compound & symmetry & system & functional & remark & result \\
\hline
AgF$_6$GeTl & F$\bar{4}$3m & - & PBEsol & - & mean electronic relative permittivity 2.740; long-wavelength refractive index (mean over directions) 1.655; birefringence (extraordinary less ordinary index) 0.000 \\
Na3AuS2 & R32 & - & r2SCAN & - & hole mass (harmonic mean over directions) 1.664 m_e \\
Cu$_3$In$_4$Ni$_5$ & P3m1 & - & PET-OMat-S (machine-learned potential) & - & formation energy -0.02 eV/atom \\
Mn$_6$PdPt & Fm$\bar{3}$m & - & r2SCAN & - & density of states within about 0.2 eV of the Fermi level 0.765 states/eV per atom; spin polarisation near the Fermi level -54.37 %; largest spin moment on one atom 3.844 μB \\
C$_{16}$F$_8$I$_2$ & P2$_1$/c & - & LDA & - & mean electron effective mass 2.54 m_e \\
Al$_3$CuPt$_3$ & R3m & - & EAM (force field) & doubtful: it relaxed to a cell whose proportions differ from the given one's by over 8% & lowest optical phonon at the zone centre (negative if imaginary) 41.31 cm⁻¹ \\
Hf2TiS4Se2 & Cm & +1% biaxial strain in the (001) plane & MACE-MPA-0+D3(BJ) (machine-learned potential) & - & energy relative to the unstrained cell 2.124 meV/atom; mean in-plane stress, positive in tension 1.558 GPa \\
AgC$_2$Cs & P4$_2$/mmc & - & PBEsol & - & formation energy 0.42 eV/atom \\
Cl$_6$CuMnTl$_2$ & C2/m & parallel spins & HSE12 & - & largest spin moment on one atom 4.308 μB \\
LaNaO$_6$Zr$_2$ & R3 & -1.5% [1$\bar{1}$00] uniaxial strain & PBEsol & - & volume 13.4 Å³/atom \\
MgHgZn4Te6 & P3m1 & - & LDA & - & formation energy -0.30 eV/atom \\
BiMn$_2$Na$_3$O$_6$ & C2 & biaxial ε$_∥$ = +2.25%, (001) plane & r2SCAN & - & longest distance from O to its first shell of neighbours 2.023 Å; strain normal to the (001) plane -1.261 % \\